At the transition-state theory on rev-vdW-DF2//r2SCAN+rVV10 (no better than guessing on published processes) level, the initial uptake of bis(ethylcyclopentadienyl)ruthenium after the inhibitor acetic acid (100 Pa; a full layer wherever it stays) on clean TiN(100) slab versus an a-Si3N4 slab with mixed termination (4.3 NH2 + 4.3 NH per nm²) (gas-phase precursor at a pressure of 10 Pa) (remark: this method missed its lab check on sticking probabilities; first steps on ideal surfaces, not a film's selectivity; one patch of a glass that a learned potential made; the slab has a lower form; this approach missed its lab check on selectivity; uptake on Si3N4 may be too low; uptake on TiN(100) may be too low) shows a log10 of the uptake rate on TiN(100) over that on Si3N4 at 150 °C of -5.0, a log10 of the uptake rate on TiN(100) over that on Si3N4 at 250 °C of -4.0 and a log10 of the uptake rate on TiN(100) over that on Si3N4 at 350 °C of -3.2.